DFT results

transition-state theory on ωB97M-V//r²SCAN+rVV10 with a CCSD(T) cluster correction predicts that the reaction H* + H* → H2(g) (recombinative desorption) with one atom from each of two neighbouring top atoms that aren't dimerised (SiH-H and SiH-H) on H/Si(001)-(2×1) (in-plane supercell area 2.36 nm²) (remark: r2SCAN+rVV10 missed its lab check on barriers; a lower path may exist) has a log10 of the rate constant of crossing the barrier in s⁻¹ (400 °C) of -8.7, a log10 of the rate constant of crossing the barrier in s⁻¹ (600 °C) of -3.7, a log10 of the rate constant of crossing the barrier in s⁻¹ (800 °C) of -0.5 and a log10 of the rate constant of crossing the barrier in s⁻¹ (1000 °C) of 1.7. transition-state theory on r²SCAN+rVV10 gives the reaction O-H* + O-AlEt2* → (O)2AlEt* + C2H6 (later ligand exchange; following O-H* + AlEt3 → O-AlEt2* + C2H6; the grafted Al is bonded to one O and one OH of the surface) on amorphous SiO2 with 4.1 OH/nm² (in-plane supercell area 1.45 nm²) (remark: this method missed its lab check on barriers; a higher saddle may lie on the way; one patch of a glass that a learned potential made) a log10 of the rate constant of crossing the barrier in s⁻¹ (100 °C) of 5.7, a log10 of the rate constant of crossing the barrier in s⁻¹ (200 °C) of 7.1, a log10 of the rate constant of crossing the barrier in s⁻¹ (300 °C) of 7.9 and a log10 of the rate constant of crossing the barrier in s⁻¹ (400 °C) of 8.6. transition-state theory on HSE06-D3(BJ)//r²SCAN+rVV10 predicts that the reaction Si2H5* + H* → SiH2* + SiH4(g) (elimination from an adsorbed fragment; the group's SiH3 leaves with the other site's H, and its Si atom bonds to that site) at the two atoms of one dimer (Ge-Si2H5 and Ge-H) on otherwise hydrogen-terminated Si(001) 2x1 surface (in-plane supercell area 2.36 nm²) (remark: not checked against measurements; a lower path may exist) has a log10 of the rate constant of crossing the barrier in s⁻¹ (400 °C) of -2.5, a log10 of the rate constant of crossing the barrier in s⁻¹ (600 °C) of 1.6, a log10 of the rate constant of crossing the barrier in s⁻¹ (800 °C) of 4.1 and a log10 of the rate constant of crossing the barrier in s⁻¹ (1000 °C) of 5.9. transition-state theory on ωB97M-V//r²SCAN+rVV10 predicts that the reaction SiHCl(g) → SiHCl* (addition to dangling bonds; the Si atom bridges the two sites) at two neighbouring top atoms (bare C and bare C) on 4H-polytype SiC(000-1) otherwise covered by H (in-plane supercell area 0.98 nm²) (remark: r2SCAN+rVV10 missed its lab check on barriers; a spin crossing wasn't calculated; the saddle may be that of another motion) has a log10 of the rate constant of crossing the barrier in s⁻¹ (from the adsorbed state, 1100 °C) of 12.0, a log10 of the rate constant of crossing the barrier in s⁻¹ (from the adsorbed state, 1350 °C) of 12.0 and a log10 of the rate constant of crossing the barrier in s⁻¹ (from the adsorbed state, 1600 °C) of 12.1. transition-state theory on rev-vdW-DF2//r²SCAN+rVV10 gives the etch step *IrO + *O → IrO2(g) (the Ir is an adatom, and takes O from the terrace) on Ir(111) with 1.0 O per nm² on its terrace (1.02 nm² cell) (remark: not checked against measurements; a higher saddle may lie on the way; the products lie above the transition state) a log10 of the rate constant of crossing the barrier in s⁻¹ (25 °C) of -2.4, a log10 of the rate constant of crossing the barrier in s⁻¹ (250 °C) of 4.2 and a log10 of the rate constant of crossing the barrier in s⁻¹ (600 °C) of 7.7. transition-state theory on HSE06-D3(BJ)//r²SCAN+rVV10 gives the reaction O-H* + Ti(OiPr)4 → O-Ti(OiPr)3* + iPrOH (first ligand exchange) on hydroxylated α-Al2O3(0001), with 15.3 bridging OH per nm² (1.37 nm² cell) (remark: r2SCAN+rVV10 missed its lab check on barriers) a log10 of the rate constant of crossing the barrier in s⁻¹ (from the adsorbed state, 100 °C) of 1.0, a log10 of the rate constant of crossing the barrier in s⁻¹ (from the adsorbed state, 200 °C) of 3.4, a log10 of the rate constant of crossing the barrier in s⁻¹ (from the adsorbed state, 300 °C) of 5.0 and a log10 of the rate constant of crossing the barrier in s⁻¹ (from the adsorbed state, 400 °C) of 6.2. transition-state theory on RPBE//r²SCAN+rVV10 gives the reaction BH3(g) → BH2* + H* (dissociative adsorption; BH2 goes to the Ge atom and H to the Ga atom) at the two atoms of one dimer (bare Ge and bare Ga) on clean Ge(001)-2×1 (2.56 nm² cell) (remark: r2SCAN+rVV10 missed its lab check on barriers) a log10 of the rate constant of crossing the barrier in s⁻¹ (from the adsorbed state, 300 °C) of 7.4, a log10 of the rate constant of crossing the barrier in s⁻¹ (from the adsorbed state, 400 °C) of 8.3 and a log10 of the rate constant of crossing the barrier in s⁻¹ (from the adsorbed state, 500 °C) of 8.9.